## C₃₀H₁₈CuN₂O₈Re₂S₁₀ (P1̄)
r2SCAN+rVV10 results
average Bader volume per S atom: 24.4 Å3

## ThSrK₂S₄ (P2/m)
r2SCAN+rVV10 results
K_0: 41 GPa